Compound & Symmetry & Case & Theory & Theoretical bandgap [eV] \\
\hline
rhombohedral Al3 As3 Bi1 Ga1(11-20) surface & R3m & 4.1 Å film & HSE & 2.3 \\